{"formula": "Al₂P₂SeS₇", "sg": "P-4", "xc": "HSE06+D3", "cell volume per atom [Å3/atom]": 21.6}
{"formula": "Ta2Ag2Al2C", "sg": "P-3m1", "xc": "r2SCAN", "cell volume per atom [Å3/atom]": 15.5}